Computed values

* Ti2MoSn (space group P4/mmm): PBEsol bulk resistivity at room temperature 34.5 μΩ-cm
* NaInAs₂O₇ (space group C2, #5): PBEsol calculated E_g (direct) 2.635 eV